Simulation summary

Compound	Space group	System	Functional	Remark	Result
Co_i in Si-rich a-SiN:H with 13 at.% H	-	in the +2 charge state, mean over the most stable site of each cell	DFT-r2SCAN	this method missed its lab check; the glass is a bond-switching model; charge or spin leaves the guest in some cells	distance from Co to its nearest atom 1.68 Å
GaN	P63mc	Co on Ga's site at the perfect basal screw dislocation, Burgers vector 1/3⟨11-20⟩, line along ⟨11-20⟩, core structure: shuffle set, in the middle of a six-membered ring, one defect per 12.7 Å of line	DFT-r2SCAN	-	distance from Co to its nearest atom (at the core, charge -1) 2.02 Å; Löwdin charge of Co (at the core, charge -1) 1.25 e; Hirshfeld moment of Co (at the core, charge -1) 2.53 μB; distance of its best site from the core's centre (charge -1) 1.3 Å; excess Voronoi volume of its best site in the clean core (charge -1) 2.1 %
interstitial Co in amorphous Na₂Si₂O₅	-	in the +2 charge state, mean over the most stable site of each cell	DFT-r2SCAN	this method missed its lab check; a learned potential made the glass	distance from Co to its nearest atom 1.89 Å